First-principles data

Within r²SCAN, TiTa₃Mo₄ (P4/mmm) is found to have a density of states within about 0.4 eV of the Fermi level of 0.987 states/eV per atom. Within PET-OMat-S (machine-learned potential), a substitutional antimony impurity at the platinum site (SbPt) in NbPt₂ (Immm) (sublattice concentration 1/18) is found to have a substitution energy of 1.25 eV. Ca₃CrN₃ (Cmcm) was studied in PBEsol+DMFT, where its largest lasting moment of a d shell in the paramagnet equals 0.954 μB, its largest instantaneous moment of a d shell equals 1.837 μB and its mass enhancement of the quasiparticles equals 3.607. Within HSE06, the (010) surface of Cd2HgSeTe2 (Cm) (9.0 Å film) is found to have an ionization energy of 5.76 eV. Within OFR2, a neutral nickel self-interstitial (Niᵢ) in BaIrNiAs₂ (I-4m2) (supercell size: 25 atoms) is found to have a density of states within about 0.4 eV of the Fermi level of 0.567 states/eV per atom. A neutral carbon monovacancy (VC) in Sc₄GeCBi (P2₁/m) (supercell size: 28 atoms, reference: pure elements) was studied in r2SCAN+D3(BJ), where its defect formation energy equals 2.36 eV. CeRu₂P₂(100) (I4/mmm) (4.0 Å thick film) was studied in BLYP (remark: doubtful: it includes the strain energy of another functional's geometry), where its surface energy equals 0.82 J/m2. A substitutional lead impurity at the tantalum site (PbTa) (site 1 of 2) in TiTa₂WN₄ (P3m1) (sublattice concentration 1/8) was studied in r²SCAN, where its density of states within about 0.4 eV of the Fermi level equals 0.287 states/eV per atom.